{"compound": "ordered GeAs0.5P0.5", "space_group": "Amm2", "system": "3:3 superlattice", "method": "GGA-PBEsol", "remark": "doubtful: the k-mesh, or the interpolation on it, may be too coarse", "density of states within about 0.4 eV of the Fermi energy [states/eV per atom]": 0.242}
{"compound": "Bi2 In1 Sr1", "space_group": "P4/mmm", "method": "PET-MAD-S 1.6 (machine-learned potential)", "V/N [Å^3/atom]": 31.2}